Compound; Space group; System; Method; Remark; WF [eV]
ScAuZnAl; F-43m; (110) surface, 4.5 Å film; DFT-PBEsol; -; 4.2
Hf3Se2; I4/mmm; freestanding sheet, 1L; optB86b-vdW; doubtful; 4.0
(100)-oriented ScRu2Ga2 surface; P4/mbm; d_slab = 7.0 Å; DFT (r2SCAN); -; 4.5
(11-20)-oriented V4AuCuC2 surface; P-6m2; d_slab = 4.3 Å; DFT-PBEsol; -; 4.4
(100)-oriented NbCoAl surface; Pnma; d_slab = 12.1 Å; r2SCAN+rVV10; -; 4.3
(10-10)-oriented Sc2TiB6 surface; P6/mmm; d_slab = 9.3 Å; TM; -; 3.6
Mg2PdAl; P63/mmc; (0001) surface, 12.9 Å film; rev-vdW-DF2; -; 3.2
(100)-oriented CaPdCuGa2 surface; I-4m2; d_slab = 6.4 Å; r2SCAN+SOC; -; 3.8
Ca2PdAu; -; thin film exposing the (010) face, about 9 Å thick, orientation given in the ordered crystal's axes, with platinum in place of the outermost gold; hybrid DFT (HSE06); -; 3.0
(10-10)-oriented LaVN2 surface; P3121; d_slab = 6.4 Å; DFT (r2SCAN); doubtful; 3.2
(10-10)-oriented Zr6PdSe2 surface; P-62m; d_slab = 6.4 Å; DFT-PBEsol; -; 3.6
La2Cu2Ga; Immm; (100) surface, 6.4 Å film; hybrid DFT (HSE06); -; 3.1
(100)-oriented SrCuPtGe2 surface; I-4m2; d_slab = 6.4 Å; DFT (r2SCAN); -; 3.7
Pt7Ni2; -; (11-20) film, about 7 Å thick ({211} on the underlying cubic axes); hybrid DFT (HSE06); doubtful; 5.4
Ti2Co; I4/mmm; (110) surface, 10.4 Å film; DFT-PBEsol; -; 4.0
(001)-oriented SrMg4Ag2 surface; P42/mnm; d_slab = 9.1 Å; DFT (r2SCAN); -; 3.4
Ag3O4; -; (010) film, about 9 Å thick, with S for the outermost O; DFT (r2SCAN); -; 5.9
(110)-oriented TiTaNbRh surface; F-43m; d_slab = 4.5 Å; DFT (r2SCAN); -; 4.3
(10-10)-oriented Sc6PtSe2 surface; P-62m; d_slab = 12.9 Å; MS-B86bl; -; 3.1
(110)-oriented Y3AgZn2 surface; P4/mmm; d_slab = 5.0 Å; r2SCAN+D3(BJ); -; 3.3
Nb2VSe4; C2/m; (010) surface, 8.6 Å film; DFT (LDA); not the ground state; 4.6
RhGaSe3; -; tin on the gallium site (Sn_Ga) in a sheet, on 1 of 4 sublattice sites; vdW-DF2; -; 5.1
AgAuCuSn; -; (010) film, about 9 Å thick (on the ordered crystal's own axes), with Ni for the outermost Ag; hybrid DFT (HSE06); -; 4.7
(010)-oriented rubidium ozonide surface; P21/c; d_slab = 14.1 Å; DFT-PBEsol; -; 4.0